With r2SCAN meta-GGA, we obtain for strontium copper oxide (SrCu2O2) in #141 a formation energy per atom of -1.55 eV/atom.
With HSE06 hybrid DFT, we obtain for SnPt2S4Se2 in #156 (remark: doubtful: it includes the strain energy of another functional's geometry) a formation energy per atom of -0.40 eV/atom.